Computed values

* Rb2Al2Si3O10 [Fdd2]: r2SCAN longitudinal e<sub>max</sub> 0.61 C/m², largest longitudinal piezoelectric charge coefficient 7.0 pC/N, magnitude of d<sub>h</sub> 7.8 pC/N, maximum longitudinal piezoelectric voltage coefficient 102 mV m/N, max. coupling kt² 6.3 %, largest thin-film piezoelectric coefficient e<sub>31</sub>,f 0.32 C/m²
* Ag2CdGeS4 [Pmn21]: r2SCAN longitudinal e<sub>max</sub> 0.44 C/m², largest longitudinal piezoelectric charge coefficient 9.0 pC/N, largest shear piezoelectric modulus d 16.6 pC/N, magnitude of d<sub>h</sub> 0.6 pC/N, maximum longitudinal piezoelectric voltage coefficient 99.7 mV m/N, max. coupling kt² 2.3 %
* bastnäsite (cerium(III) carbonate fluoride): r2SCAN+U and HSE06 longitudinal e<sub>max</sub> 0.63 C/m², largest longitudinal piezoelectric charge coefficient 7.2 pC/N, largest shear piezoelectric modulus d 14.5 pC/N, magnitude of d<sub>h</sub> 0.0 pC/N, maximum longitudinal piezoelectric voltage coefficient 62.9 mV m/N, max. coupling kt² 2.1 %
* LiH<sub>2</sub>PO<sub>3</sub> (lithium dihydrogen phosphite) [Pna2<sub>1</sub>]: r2SCAN longitudinal e<sub>max</sub> 0.08 C/m², largest longitudinal piezoelectric charge coefficient 4.4 pC/N, largest shear piezoelectric modulus d 8.5 pC/N, magnitude of d<sub>h</sub> 3.0 pC/N, maximum longitudinal piezoelectric voltage coefficient 104 mV m/N, max. coupling kt² 0.3 %
* LaIrSbO6 [P312]: PBEsol+U longitudinal e<sub>max</sub> 0.28 C/m², largest longitudinal piezoelectric charge coefficient 3.4 pC/N, largest shear piezoelectric modulus d 7.6 pC/N, magnitude of d<sub>h</sub> 0.0 pC/N, maximum longitudinal piezoelectric voltage coefficient 22.9 mV m/N, max. coupling kt² 0.2 %
* langasite-type ZrGa<sub>5</sub>La<sub>3</sub>O<sub>14</sub>: r2SCAN longitudinal e<sub>max</sub> 0.22 C/m², largest longitudinal piezoelectric charge coefficient 2.4 pC/N, largest shear piezoelectric modulus d 5.2 pC/N, magnitude of d<sub>h</sub> 0.0 pC/N, maximum longitudinal piezoelectric voltage coefficient 13.8 mV m/N, max. coupling kt² 0.2 %
* chalcopyrite copper aluminium ditelluride: r2SCAN+rVV10 and r2SCAN longitudinal e<sub>max</sub> 0.03 C/m², largest longitudinal piezoelectric charge coefficient 0.4 pC/N, largest shear piezoelectric modulus d 0.8 pC/N, magnitude of d<sub>h</sub> 0.0 pC/N, maximum longitudinal piezoelectric voltage coefficient 4.7 mV m/N, max. coupling kt² 0.0 %
* Sr2ScGaSe5 [Cmc21]: r2SCAN+rVV10 and r2SCAN longitudinal e<sub>max</sub> 0.14 C/m², largest longitudinal piezoelectric charge coefficient 3.3 pC/N, largest shear piezoelectric modulus d 6.9 pC/N, magnitude of d<sub>h</sub> 3.1 pC/N, maximum longitudinal piezoelectric voltage coefficient 26.9 mV m/N, max. coupling kt² 0.2 %
* Ag<sub>3</sub>F<sub>4</sub> [I-42d]: r2SCAN and HSE06 longitudinal e<sub>max</sub> 0.11 C/m², largest longitudinal piezoelectric charge coefficient 6.6 pC/N, largest shear piezoelectric modulus d 13.9 pC/N, magnitude of d<sub>h</sub> 0.0 pC/N, maximum longitudinal piezoelectric voltage coefficient 60.8 mV m/N, max. coupling kt² 0.1 %
* Mo<sub>2</sub>YCaO<sub>8</sub> [I-4]: r2SCAN+U and HSE06 longitudinal e<sub>max</sub> 0.09 C/m², largest longitudinal piezoelectric charge coefficient 7.3 pC/N, largest shear piezoelectric modulus d 50.3 pC/N, magnitude of d<sub>h</sub> 0.0 pC/N, maximum longitudinal piezoelectric voltage coefficient 50.8 mV m/N, max. coupling kt² 0.0 %
* TaCrLaCaO<sub>6</sub> [Pc]: r2SCAN+U and HSE06 longitudinal e<sub>max</sub> 0.33 C/m², largest longitudinal piezoelectric charge coefficient 3.5 pC/N, largest shear piezoelectric modulus d 6.2 pC/N, magnitude of d<sub>h</sub> 2.7 pC/N, maximum longitudinal piezoelectric voltage coefficient 14.0 mV m/N, max. coupling kt² 0.3 %
* WMo3Se2S6 [P3m1]: r2SCAN+rVV10 and r2SCAN longitudinal e<sub>max</sub> 0.05 C/m², largest longitudinal piezoelectric charge coefficient 0.3 pC/N, largest shear piezoelectric modulus d 0.5 pC/N, magnitude of d<sub>h</sub> 0.1 pC/N, maximum longitudinal piezoelectric voltage coefficient 2.1 mV m/N, max. coupling kt² 0.0 %
* BiSrO<sub>3</sub> [R3]: r2SCAN longitudinal e<sub>max</sub> 1.11 C/m², largest longitudinal piezoelectric charge coefficient 17.3 pC/N, largest shear piezoelectric modulus d 35.0 pC/N, magnitude of d<sub>h</sub> 5.2 pC/N, maximum longitudinal piezoelectric voltage coefficient 61.1 mV m/N, max. coupling kt² 3.0 %
* Ta<sub>2</sub>Sr<sub>6</sub>O<sub>11</sub> [P1]: r2SCAN longitudinal e<sub>max</sub> 0.19 C/m², largest longitudinal piezoelectric charge coefficient 1.9 pC/N, largest shear piezoelectric modulus d 4.2 pC/N, magnitude of d<sub>h</sub> 0.2 pC/N, maximum longitudinal piezoelectric voltage coefficient 14.4 mV m/N, max. coupling kt² 0.2 %
* GaAgTeSe [I2<sub>1</sub>2<sub>1</sub>2<sub>1</sub>]: r2SCAN+rVV10 and r2SCAN longitudinal e<sub>max</sub> 0.18 C/m², magnitude of d<sub>h</sub> 0.0 pC/N, max. coupling kt² 0.4 %, largest thin-film piezoelectric coefficient e<sub>31</sub>,f 0.30 C/m², max. energy harvesting FoM 0.88 GPa
* Cr<sub>3</sub>B<sub>7</sub>O<sub>13</sub>Cl [F-43c]: r2SCAN+U and HSE06 longitudinal e<sub>max</sub> 1.18 C/m², largest longitudinal piezoelectric charge coefficient 6.9 pC/N, largest shear piezoelectric modulus d 11.9 pC/N, magnitude of d<sub>h</sub> 0.0 pC/N, maximum longitudinal piezoelectric voltage coefficient 50.1 mV m/N, max. coupling kt² 3.8 %
* Bi<sub>2</sub>MgTiO<sub>6</sub> (bismuth magnesium titanate) [P1]: r2SCAN longitudinal e<sub>max</sub> 3.61 C/m², largest longitudinal piezoelectric charge coefficient 62.4 pC/N, largest shear piezoelectric modulus d 96.2 pC/N, magnitude of d<sub>h</sub> 38.2 pC/N, maximum longitudinal piezoelectric voltage coefficient 271 mV m/N, max. coupling kt² 38.2 %
* BiCr<sub>3</sub>B<sub>4</sub>O<sub>12</sub> [R32]: r2SCAN+U and HSE06 longitudinal e<sub>max</sub> 0.24 C/m², largest longitudinal piezoelectric charge coefficient 2.0 pC/N, largest shear piezoelectric modulus d 5.7 pC/N, magnitude of d<sub>h</sub> 0.0 pC/N, maximum longitudinal piezoelectric voltage coefficient 20.2 mV m/N, max. coupling kt² 0.1 %
* MgFeVP<sub>4</sub>O<sub>14</sub> [P1]: r2SCAN+U and HSE06 longitudinal e<sub>max</sub> 0.44 C/m², largest longitudinal piezoelectric charge coefficient 3.7 pC/N, largest shear piezoelectric modulus d 4.0 pC/N, magnitude of d<sub>h</sub> 5.2 pC/N, maximum longitudinal piezoelectric voltage coefficient 50.8 mV m/N, max. coupling kt² 2.3 %
* TeO2 [Fdd2]: r2SCAN longitudinal e<sub>max</sub> 1.69 C/m², magnitude of d<sub>h</sub> 23.9 pC/N, maximum longitudinal piezoelectric voltage coefficient 348 mV m/N, max. coupling kt² 35.8 %, maximum thickness-shear electromechanical coupling coefficient k² 68.5 %, largest thin-film piezoelectric coefficient e<sub>31</sub>,f 2.33 C/m²
* Na2MgGeO4 [Pc]: r2SCAN longitudinal e<sub>max</sub> 0.92 C/m², largest longitudinal piezoelectric charge coefficient 14.9 pC/N, largest shear piezoelectric modulus d 21.8 pC/N, magnitude of d<sub>h</sub> 2.9 pC/N, maximum longitudinal piezoelectric voltage coefficient 207 mV m/N, max. coupling kt² 12.9 %
* TaCu<sub>3</sub>Te<sub>3</sub>S [R3m]: r2SCAN+rVV10 and r2SCAN longitudinal e<sub>max</sub> 0.19 C/m², largest longitudinal piezoelectric charge coefficient 3.6 pC/N, largest shear piezoelectric modulus d 4.6 pC/N, magnitude of d<sub>h</sub> 1.9 pC/N, maximum longitudinal piezoelectric voltage coefficient 50.1 mV m/N, max. coupling kt² 0.8 %
* AlNaP<sub>2</sub>S<sub>6</sub> [Fdd2]: r2SCAN longitudinal e<sub>max</sub> 0.11 C/m², largest longitudinal piezoelectric charge coefficient 5.3 pC/N, largest shear piezoelectric modulus d 9.7 pC/N, magnitude of d<sub>h</sub> 1.6 pC/N, maximum longitudinal piezoelectric voltage coefficient 95.0 mV m/N, max. coupling kt² 0.3 %
* Ni<sub>4</sub>TiHf<sub>2</sub>Sb<sub>4</sub> [I-42m]: r2SCAN longitudinal e<sub>max</sub> 0.13 C/m², largest longitudinal piezoelectric charge coefficient 1.0 pC/N, largest shear piezoelectric modulus d 2.0 pC/N, magnitude of d<sub>h</sub> 0.0 pC/N, maximum longitudinal piezoelectric voltage coefficient 4.8 mV m/N, max. coupling kt² 0.0 %